Crystal & Space group & Theory & Volume [Å^3/atom] \\
\hline
PtNiCu6 & C2/m & PBEsol & 12 \\
ScZrTiAl & P4/nmm & r2SCAN & 20 \\
Co3AgPd2Sb6 & R-3 & HSE06 & 19 \\
Ta2Ti5WMo4 & I4/mmm & r2SCAN & 16 \\
AuAgSb & F-43m & PET-MAD-S 1.6 (machine-learned potential) & 23 \\
Ti4TaMo3C6 & P1 & r2SCAN & 12 \\
CaCuSn & P4/nmm & r2SCAN+D3(BJ)-ATM & 23 \\
Sc4Ru2PdGa & R-3m & PBEsol & 17 \\
TiSnPtS6 & Cm & r2SCAN+rVV10 & 21 \\
CaMg2CdTe4 & I4/mmm & rMS-RPBEl & 29 \\
Ir4RhAl5 & P4/mmm & PBEsol & 13 \\
Li3AcAsP & C2/m & HSE06 & 20 \\